{"compound": "PbSnSSe", "space_group": "Pmm2", "method": "DFT (PBE)", "maximum zone-centre vibrational frequency of the computational cell [1/cm]": 150.2}
{"compound": "MoSeTe", "space_group": "P-6m2", "method": "PBE+D3(BJ)", "maximum zone-centre vibrational frequency of the computational cell [1/cm]": 336.3, "hole effective mass (harmonic mean over directions) [m₀]": 0.783, "shear modulus (VRH average) [GPa]": 41.51, "isotropic Young's modulus in the Voigt–Reuss–Hill (VRH) scheme [GPa]": 98.76, "C11 [GPa]": 161.4, "C12 [GPa]": 35.54}
{"compound": "NaAgO", "space_group": "Pmmm", "system": "1 + 1 superlattice", "method": "DFT (PBEsol)", "maximum zone-centre vibrational frequency of the computational cell [1/cm]": 619.2}
{"compound": "AsSI (arsenic sulfoiodide)", "space_group": "Pnma", "method": "PET-OMat-S+D3(BJ) (machine-learned potential)", "maximum zone-centre vibrational frequency of the computational cell [1/cm]": 364.7}
{"compound": "Cd4TeSSe2", "space_group": "P3m1", "system": "1 + 1 superlattice", "method": "DFT (PBEsol)", "maximum zone-centre vibrational frequency of the computational cell [1/cm]": 269.3}
{"compound": "Na2BiSbS3Se", "space_group": "Imm2", "system": "1 + 1 superlattice", "method": "PET-OMAD-S (machine-learned potential)", "maximum zone-centre vibrational frequency of the computational cell [1/cm]": 245.1}